Simulation summary

At the HSE06 level, technetium-site manganese in cubic LiCa2TcH6 [No. 225] (1 in 4) shows a calculated width of the largest electronic gap close to EF of 3.221 eV and a calculated energy gap between occupied and unoccupied states of 3.221 eV. At the HSE06 level, a tetragonal ScZrBi(100) slab [No. 129] (10.6 Å film) shows a DOS near EF (about ±0.2 eV) of 0.788 states/eV per atom. According to MACE-MPA-0 (machine-learned potential), an orthorhombic NaIO3(100) slab [No. 62] (6.4 Å film) has a surface energy of 0.35 J/m^2. At the r2SCAN level, rhombohedral Ni2Sn3 [No. 167] shows a DOS near EF (about ±0.2 eV) of 0.450 states/eV per atom.